Computed values

Mg2PdAg (P4/mmm) by GGA-PBEsol → density of states N(E) averaged over approximately EF ± 0.2 eV 0.343 states/eV per atom, mean Fermi velocity ⟨vF⟩ 9.519 10⁵ m/s
MnSb2Se2Te2, sheet by r²SCAN → hole eff. mass (directional harmonic avg.) 0.356 m0, maximum atom-resolved spin moment 4.320 Bohr magnetons